Simulation summary

Formula  Space group  Case  Method  Bader charge of the Pb atom in charge state +2 [e]  Bader charge of the Pb atom in charge state +1 [e]  Bader charge of the Pb atom in charge state 0 [e]  Bader charge of the Pb atom in charge state -1 [e]
rutile MgF2  P42/mnm  Pb on Mg's site  r²SCAN  2.56  2.05  1.62  0.98